Simulation summary

amorphous multicomponent oxide with In, Ga and Zn cations in a mole ratio of 1:3:6, O atom (bonded to 2 Ga and 2 Zn; 3.20 Å from the defect) at an O vacancy holding two H (charge 0; as two H on metals; the missing O was bonded to 4 Zn; nearest metals Zn at 1.8 Å, Zn at 2.1 Å, Zn at 2.4 Å, Zn at 2.8 Å and Ga at 3.4 Å); LAK on r2SCAN geometries (remark: such values missed their lab check; a learned potential made the glass); ¹⁷O quadrupole coupling constant (C_Q): 3.17 MHz
amorphous InGaO_x (In/Ga = 1/2), O atom (bonded to 1 In and 2 Ga; 3.29 Å from the defect) at an O vacancy (charge +2; the missing O was bonded to 3 Ga; nearest metals Ga at 2.1 Å, Ga at 2.4 Å, Ga at 2.5 Å, In at 3.2 Å and Ga at 3.3 Å); HSE06 on r2SCAN geometries (remark: such values missed their lab check; a learned potential made the glass); ¹⁷O quadrupole coupling constant (C_Q): 5.55 MHz
amorphous InZnO_x (In/Zn = 1/1), O atom (bonded to 2 In and 2 Zn; 2.69 Å from the defect) at an O vacancy (charge 0; the missing O was bonded to 2 In and 2 Zn; nearest metals In at 1.4 Å, Zn at 1.7 Å, In at 2.6 Å, Zn at 2.7 Å and Zn at 3.0 Å); DFT (r2SCAN) (remark: such values missed their lab check; a learned potential made the glass; it may ionize in a larger cell; the sign means little, as η is near 1); ¹⁷O quadrupole coupling constant (C_Q): 2.91 MHz; ηQ: 0.98
amorphous multicomponent oxide with In, Ga and Zn cations in a mole ratio of 4:1:1, O atom (bonded to 4 In; 2.97 Å from the defect) at an O vacancy (charge +2; the missing O was bonded to 4 In; nearest metals In at 2.2 Å, In at 2.4 Å, In at 2.5 Å, In at 2.7 Å and In at 3.6 Å); LAK on r2SCAN geometries (remark: such values missed their lab check; a learned potential made the glass); ¹⁷O quadrupole coupling constant (C_Q): -3.66 MHz
amorphous multicomponent oxide with In, Ga and Zn cations in a mole ratio of 2:1:3, O atom (bonded to 2 Ga and 1 Zn at 1.88 to 1.96 Å), sample 3, generated by quenching, no defect introduced; LAK on r2SCAN geometries (remark: such values missed their lab check; a learned potential made the glass); ¹⁷O quadrupole coupling constant (C_Q): 4.70 MHz
am-Ga2O3, O atom (bonded to 3 Ga; 3.90 Å from the defect) at an O vacancy (charge +2; the missing O was bonded to 3 Ga; nearest metals Ga at 1.6 Å, Ga at 2.0 Å, Ga at 2.1 Å, Ga at 3.6 Å and Ga at 3.6 Å); HSE06 on r2SCAN geometries (remark: such values missed their lab check; a learned potential made the glass; includes a lasting rearrangement of the glass); ¹⁷O quadrupole coupling constant (C_Q): 2.95 MHz
amorphous InZnO_x (In/Zn = 1/2), O atom (bonded to 2 In and 2 Zn; 3.50 Å from the defect) at an O vacancy (charge 0; the missing O was bonded to 3 In and 2 Zn; nearest metals Zn at 1.6 Å, In at 1.9 Å, In at 2.4 Å, Zn at 2.4 Å and In at 2.7 Å); LAK on r2SCAN geometries (remark: such values missed their lab check; a learned potential made the glass; includes a lasting rearrangement of the glass); ¹⁷O quadrupole coupling constant (C_Q): -1.18 MHz
amorphous multicomponent oxide with In, Ga and Zn cations in a mole ratio of 2:1:1, O atom (neighbours Ga at 1.83 Å (which has 4 O), In at 2.09 Å (5 O), In at 2.18 Å (6 O); 2.47 Å from the defect) at an O vacancy with one H 2.6 Å away (charge -1; as H on metal; the missing O was bonded to 3 In; the metals nearest to the vacant site are In at 1.7 Å, In at 1.8 Å, In at 2.3 Å, In at 3.1 Å and Ga at 3.4 Å); LAK on r2SCAN geometries (remark: such values missed their lab check; a learned potential made the glass; it may ionize in a larger cell; metals trap two of the electrons, and in HSE06 such forms are almost never as stable as charge +1); ¹⁷O quadrupole coupling constant (C_Q): 4.53 MHz; ηQ: 0.36